Computed values

## [Ba(C$_2$H$_5$O$_7$P$_2$)(H$_2$O)$_6$]− in water, tricapped trigonal prismatic, singlet, ligand bound by 3 phosphoryl O, protonated at alcohol O and phosphoryl O; ligand, in any protonation state: 1-hydroxyethane-1,1-diphosphonate
ωB97M-V/SMD//B3LYP-D4 with 12 explicit outer waters results
total intrinsic atomic orbital charge on the outer waters: -0.11 e

## t-phase (P42/nmc) HfO$_2$ with La dopants on 6.25% of cation sites and both compensating (1.56%) and uncompensated (1.56%) vacancies on the O sublattice, cell and ions relaxed to zero stress, single Hf$_{30}$La$_2$O$_{62}$ SQS cell
HSE06 on r2SCAN+rVV10 geometries results
remark: not checked against measurements; the tetragonal cell is distorted, and is tetragonal only on average
calculated band gap (counting any defect levels): 2.4 eV